Computed values

LDA predicts that polar orthorhombic (Pca21) ZrO2 with Y on 6.25% of the cation sites and compensating vacancies on 1.56% of the O sites (stress-free, one quasi-random Zr30Y2O63 cell, single domain, axis 1 the long one and 3 along the polarization as counted from fluorite) (remark: not checked against measurements) has a second-order elastic constant C44 of 80 GPa, a second-order elastic constant C55 of 80 GPa and a second-order elastic constant C66 of 114 GPa. r2SCAN gives an interstitial hydrogen atom in 4H-silicon carbide (4H polytype, charge +1, Cs symmetry, local vibrational mode: the highest of 3, mainly a stretch of C-H) (remark: the neighbours' giving way would lower it by roughly 1%) a v = 0 → 1 transition wavenumber in this mode's one-dimensional anharmonic potential of 2570 cm-1, an anharmonic wavenumber of the first overtone of 4924 cm-1, an anharmonic fundamental frequency with H replaced by D of 1932 cm-1, an anharmonic H/D frequency ratio of 1.330 and a relative anharmonic correction to the harmonic frequency of -7.2 %. PBEsol predicts that Mo2C (Pbcn) (r2SCAN structure, axes a < c < b) has a Sharvin conductance per unit area through the (001) plane of 0.752 ×10¹⁵ S/m², a Sharvin conductance per unit area through the (100) plane of 0.741 ×10¹⁵ S/m², a Sharvin conductance per unit area through the (010) plane of 0.589 ×10¹⁵ S/m², a Sharvin conductance per unit area through the (110) plane of 0.706 ×10¹⁵ S/m², a Sharvin conductance per unit area through the (101) plane of 0.764 ×10¹⁵ S/m² and a Sharvin conductance per unit area through the (011) plane of 0.697 ×10¹⁵ S/m². r²SCAN+rVV10 gives an unsupported 3-cation-layer (111) slab cleaved from ferroelectric o-ZrO$_{2}$ (Pca21) (polar axis [001], clean surfaces, cell relaxed in plane, unrelaxed areas, surfaces named by the polarization before relaxation) (remark: not checked against measurements; the film left that phase as it relaxed, and what it became depends on the search) a slab energy in excess of the bulk crystal divided by the total area of both surfaces of 1.237 J/m^2, an E$_{rel}$ (reference: bulk monoclinic P21/c) of 623.8 meV per cation and a vacuum level of the positively polarized surface relative to the negatively polarized surface of 0.00 eV. r2SCAN gives non-polar orthorhombic (Pbcn) HfO2 with Ce on 12.5% of the cation sites, with the dopants clustered on neighbouring sites (Hf$_{28}$Ce$_{4}$O$_{64}$ periodic cell, no epitaxial constraint, relaxed lattice) (remark: not checked against measurements) an energy relative to the polar orthorhombic Pca2_1 phase of 22.8 meV per formula unit. harmonic transition-state theory on RPBE//rev-vdW-DF2 predicts that the decomposition of surface-bound CH$_{3}$NC(CH$_{3}$)NCH$_{2}$ to surface-bound CH$_{3}$NC(CH$_{3}$)NCH and hydrogen adatom on Ni(111) has a decadic logarithm of the forward rate coefficient in s⁻¹ at 200 °C of 7.4, a decadic logarithm of the forward rate coefficient in s⁻¹ at 300 °C of 8.5, a decadic logarithm of the forward rate coefficient in s⁻¹ at 400 °C of 9.2, a common logarithm of the rate constant of the back reaction in s⁻¹ per site, at 300 °C and unit coverages of 7.7 and a log10 of the fraction of gas-phase collisions with the surface that lead to reaction at 300 °C of -2.0. r2SCAN predicts that a Ga atom (with a share of the trapped electrons; neighbours O at 1.89, 1.98, 2.03 and 2.04 Å; nearest metal Ga at 2.45 Å; 1.5 Å from the defect) at an O vacancy (charge 0; the missing O was bonded to 3 Ga; nearest metals Ga at 1.4 Å, Ga at 1.5 Å, Ga at 2.3 Å, Ga at 3.2 Å and Ga at 3.6 Å) in amorphous Ga2O3 (remark: such values missed their lab check; a learned potential made the glass) has a ⁷¹Ga quadrupole coupling C_Q (eQV_zz/h) of -23.6 MHz and an electric field gradient asymmetry parameter of 0.79. ωB97M-V//ωB97X-D3(BJ) gives gaseous GaMe2(OtBu) (name: (tert-butoxo)dimethylgallium) a positive-ion energy change on relaxing from the neutral's geometry of -0.80 eV. r2SCAN predicts that a Ga atom (bonded to 4 O; 3.77 Å from the defect) at an O vacancy holding one H (charge -1; as H on metal; the missing O was bonded to 2 Ga and 2 Zn; nearest metals Ga at 1.8 Å, Zn at 2.5 Å, Ga at 2.9 Å, In at 3.3 Å and Zn at 3.5 Å) in amorphous InGaZnO4 of low density (5.24 g/cm³) (remark: such values missed their lab check; a learned potential made the glass; it may ionize in a larger cell; metals trap two of the electrons, and in HSE06 such forms are almost never as stable as charge +1; includes a lasting rearrangement of the glass) has a ⁷¹Ga quadrupole coupling C_Q (eQV_zz/h) of -12.0 MHz and an electric field gradient asymmetry parameter of 0.46. transition-state theory on HSE06-D3(BJ)//r²SCAN+rVV10 with a ωB97M-V cluster correction gives the reaction SiF4(g) → SiF3* + F* (dissociative adsorption) at the two atoms of one dimer (bare Si and bare Si) on otherwise hydrogen-terminated Si(001)-2×1 surface (in-plane supercell area of 2.36 nm²) (remark: r2SCAN+rVV10 missed its lab check on barriers) a log10(r/s⁻¹) per free site from the gas at 1 Torr and 400 °C of 1.9, a log10(r/s⁻¹) per free site from the gas at 1 Torr and 600 °C of 2.0, a log10(r/s⁻¹) per free site from the gas at 1 Torr and 800 °C of 2.2, a log10(r/s⁻¹) per free site from the gas at 1 Torr and 1000 °C of 2.3, a log10(k$_{f}$/s⁻¹) at 400 °C starting from the adsorbed pre-reaction complex of 10.1 and a log10(k$_{f}$/s⁻¹) at 600 °C starting from the adsorbed pre-reaction complex of 10.5. r²SCAN on r²SCAN+rVV10 geometries predicts that the reaction Si-N + HCl → Si-Cl + H-N of one molecule with one Si-N bond in amorphous Si3N4 (at one 1.65 Å bond picked as typical, with the attacked Si bonded to 4 N, and the leaving N to 2 Si at an angle of 129° to the bond) (remark: the same calculation in r2SCAN+rVV10 missed its lab check on reaction energies; a learned potential made the glass; other bonds change too; the molecule splits at another bond first; the attacked bond doesn't fully break) has a ΔE$_{rxn}$ (vs. free molecule + empty glass, negative = favourable) of 2.00 eV. HISS + transition-state theory with a kT/h prefactor gives an ordinary bond between two As atoms in the near-interface region of Al$_{2}$O$_{3}$ on (001)-oriented, As-terminated GaAs (1.0 Å into the GaAs from interface 1, the upper As-terminated (001) face of GaAs against Al2O3, total charge 0, reaction: As-As + H2O → As-OH + H-As) (remark: one path at one site in one model; an end point may not be fully relaxed; not checked against measurements) a log10(k$_{f}$/s⁻¹) with zero-point energy correction at 125 °C of -11.7, a log10(k$_{f}$/s⁻¹) with zero-point energy correction at 400 °C of -1.4, a log10 k$_{r}$ (s⁻¹, ZPE-corrected, T = 125 °C) of 4.2 and a log10 k$_{r}$ (s⁻¹, ZPE-corrected, T = 400 °C) of 8.0. transition-state theory on ωB97M-V//PBE0-D3(BJ) predicts that the gas-phase reaction GeH3(NEt2) → GeH2 + HNEt2 (remark: not checked against measurements) has a log10 of the first-order rate coefficient at the high-pressure limit, in s⁻¹, at 200 °C of -10.7, a log10 of the first-order rate coefficient at the high-pressure limit, in s⁻¹, at 300 °C of -6.5 and a log10 of the first-order rate coefficient at the high-pressure limit, in s⁻¹, at 400 °C of -3.5. r²SCAN+rVV10 predicts that tetrakis(dimethylamido)molybdenum adsorbed on a full inhibitor layer of bis(dimethylamino)dimethylsilane (bound by SiMe2(NMe2)2 → SiC4H12N* + C2H6N*; 1.3 per nm²), less one molecule per cell, on clean W(110) surface (A = 1.48 nm² per cell) (remark: not checked against measurements; the inhibitors move aside, over an unknown barrier) has a molecular E$_{ads}$, negative for exothermic adsorption of -3.29 eV. PBEsol on rescaled r²SCAN geometries gives a free-standing (110) slab, 0.67 nm thick, of molybdenum (No. 229) (slab of 3 atomic layers, ordered F adlayer (7.1 atoms/nm²) on the top surface) (remark: not checked against measurements) an adsorption energy per F atom relative to ½ F$_{2}$ (negative = bound, no ZPE) of -4.09 eV. HSE06//r²SCAN+rVV10 predicts that Si$_{0.5}$Ge$_{0.5}$(100)(2×1) with one H per dimer atom (surface area of 1.23 nm² per cell) (remark: one random arrangement of the alloy) has a valence-band maximum (VBM) of the upper half-slab on the absolute vacuum scale of -5.24 eV and a lowest unoccupied state in the upper half of the slab, referenced to the vacuum level of -3.40 eV. r2SCAN predicts that an interstitial hydrogen atom complexed with a titanium dopant on an aluminum site in wurtzite aluminum nitride (ground-state configuration in each charge state) (remark: the pair may not be bound; not checked against measurements) has a defect relaxation volume in charge state +2 at E$_{F}$ = E$_{VBM}$ of 6.3 Å3, a relaxation volume for q = +2, E$_{F}$ at the CBM of 19.8 Å3, a slope of defect formation energy vs. (001) biaxial tensile strain, charge state +2, Fermi level at VBM of 60 meV/%, a strain derivative of the defect formation energy for uniaxial stress along [100] (tensile strain positive), charge state +2, E$_{F}$ at the VBM, minimum over defect orientations of -7 meV/% and a max. dE_f/dε over orientations (uniaxial stress ∥ [100], tensile ε > 0, q = +2, E$_{F}$ = E$_{VBM}$) of 39 meV/%. r2SCAN predicts that Cl at the coincidence interface of Ru(0001) with Al-terminated α-Al2O3(0001) (solute occupying an Ru site 1.0 Å from the interface plane, one per 0.76 nm², surface cells matched 3:1, rotated by 30°, Al$_{2}$O$_{3}$ strained -1.6% and -1.6%) (remark: not checked against measurements; an idealized interface, with no sites tried inside the Al2O3; the cell's two interfaces act on each other across the thin layer; a lower structure may exist) has a segregation energy relative to a substitutional site in bulk Ru (negative = favorable segregation) of -1.79 eV. HSE06 predicts that Sc5Pt9Si7 (P-6) (r2SCAN structure) has a (ρ₀λ)_a, constant mean free path of 106 ×10⁻¹⁶ Ω m², a product of bulk resistivity and electron mean free path for current along c, with constant mean free path of 42.6 ×10⁻¹⁶ Ω m² and a ρ·λ (constant-MFP model, with ρ taken as 3/Tr σ) of 71.0 ×10⁻¹⁶ Ω m². ωB97M-V/SMD//B3LYP-D4 predicts that the aqueous oxidation of the Ga-P bond of Ga(OH)2(H2O)-PH2 (a cluster model of GaP) by Cl2 (3 further explicit waters, etchant at 1 mol/L, multistep oxidation) (remark: this method missed its lab check; the vibrations don't confirm a saddle; includes the metal's uptake of water; the metal may hold too few waters) has an electronic energy of the third transition state relative to the separated reactants (Ga-Cl forms and P-Cl breaks) of -297.8 kJ/mol. HSE06-D3(BJ)//r²SCAN+rVV10 predicts that MoOCl4 adsorbed on a full inhibitor layer of trimethoxy(propyl)silane (bound by Si(nPr)(OMe)3 + H* → SiC5H13O2* + CH4O; 2.8 per nm²) on amorphous SiO$_{2}$ with 4.1 OH/nm² (A = 1.45 nm² per cell) (remark: not checked against measurements; one patch of a glass that a learned potential made; the slab has a lower form) has a molecular E$_{ads}$, negative for exothermic adsorption of -0.62 eV. B2GP-PLYP-D3(BJ)//ωB97X-D3(BJ) predicts that the gas-phase dissociative ionization e⁻ + Me-amd → CH3NCNCH3⁺ + CH3 + 2 e⁻ (parent molecule: the neutral radical of the N,N'-dimethylacetamidinato ligand) (remark: not checked against measurements) has a 0 K thermochemical threshold energy of 9.60 eV. PBEsol + harmonic transition-state theory on rescaled r²SCAN geometries and vibrations gives Ar migration by the interstitial mechanism in NiAl (Pm-3m) (remark: not checked against measurements; the small cell strains the interstitial, raising its energy; the small cell strains the saddle, raising its energy; most of the impurity would be trapped at vacancies, so a measured diffusivity would be lower) a log₁₀[D(100 °C)/(m² s⁻¹)] of -9.1, a log₁₀[D(400 °C)/(m² s⁻¹)] of -8.3, a log₁₀[D(800 °C)/(m² s⁻¹)] of -7.9, an Arrhenius activation energy E$_{a}$ of diffusion at 400 °C of 0.14 eV and a log₁₀[D₀/(m² s⁻¹)] at 400 °C of -7.2. r2SCAN predicts that H-decorated O vacancy near the interface of amorphous HfO$_{2}$ on amorphous InGaZnO$_{4}$ (in the amorphous HfO$_{2}$, 1.9 Å away from interface 1) (remark: one site in one model; shallow levels aren't counted; the passivant doesn't stay bonded at the defect; includes a wider rearrangement of the stack) has a most stable charge state over the full E$_{F}$ range of the a-InGaZnO$_{4}$ bandgap of 3 e. r²SCAN on r²SCAN+rVV10 geometries gives an O atom (bonded to H and C, and to Al of the surface; donating an H bond to O) of intact adsorbed acetylacetone (enol) on clean Al(111) surface (coverage 0.91 × 10¹⁴ cm⁻²) a Bader effective charge of oxygen in the ground state of -1.29 e, a Bader charge on core-ionised O, counting the hole's positive charge of -0.86 e and a number of electrons gained by the adsorbate on core-hole formation from Bader analysis, which overestimates the charge transfer of 0.43. r2SCAN predicts that substitutional Sb on the Si sublattice at the (211) twin boundary in C11b MoSi$_{2}$ (replacing the most tightly squeezed silicon atom, one solute atom for every 0.85 nm²) (remark: not checked against measurements) has a bulk-to-segregation-site energy difference for the solute, substitutional in bulk MoSi$_{2}$ as reference (negative = exothermic segregation) of 0.73 eV. r2SCAN predicts that Si3Ge (P-4m2) with Sb on 2.08% of the Ge sites (2.5×10²⁰ cm⁻³) (ordered alloy, periodic array of neutral dopants, at the undoped r2SCAN lattice, no spin-orbit coupling) (remark: not checked against measurements) has an energy of the conduction valley at 0.33 of the way from Γ to Z relative to the band edge (undoped host) of 0.189 eV and a change on doping in the energy of the conduction valley at 0.33 of the way from Γ to Z relative to the band edge of 0.022 eV. ωB97X-D3(BJ) gives the ligand redistribution SiF$_{4}$(g) + Zn(C$_{2}$H$_{5}$)$_{2}$(g) → SiF$_{3}$CH$_{2}$CH$_{3}$(g) + Zn(C$_{2}$H$_{5}$)F(g) an entropy of reaction at 298 K and 1 bar of 14.1 J/(mol K) and a ZPE correction to ΔH$_{rxn}$ of 2.0 kJ/mol. HSE06 on r²SCAN+rVV10 geometries gives layered hexagonal AlN alloyed with Zn and V (33.3% and 16.7% of the cation sublattice, respectively), flat layers imposed (no applied stress, one SQS realization with cell contents Al$_{24}$Zn$_{16}$V$_{8}$N$_{48}$) (remark: not checked against measurements) a ΔE$_{v}$ relative to wurtzite (anion alignment) of -0.30 eV and a conduction band minimum relative to that of the wurtzite phase, anion-aligned of -0.05 eV. r²SCAN+rVV10 gives the band of the bend of NH bonded to three Ga (2 modes per cell) at the reacting site before the step H* + H* → H2(g) (at two bonded surface atoms (Ga-H and N-H)) on otherwise clean GaN(10-10) (in-plane cell area of 1.3 nm²) a lowest harmonic frequency in the band of 939 cm-1, a harmonic wave number of the uppermost mode in the band of 949 cm-1, a harmonic vibrational frequency for an electric field normal to the surface of 949 cm-1 and a harmonic IR band position for light polarized parallel to the surface of 943 cm-1. rev-vdW-DF2 gives CCCCC adsorbed on the (10-12) facet of TaSi$_{2}$ with Si as the terminating layer a shortest interfacial C–Si bond, adsorbate C to surface Si of 1.85 Å, a shortest interfacial C–Ta bond, adsorbate C to surface Ta of 2.20 Å and a max. C-C bond length (adsorbate) of 1.47 Å. ωB97M-V//ωB97X-D3(BJ) predicts that gaseous SeS (name: selenium monosulfide) has a 2S+1 (ground state) of 3.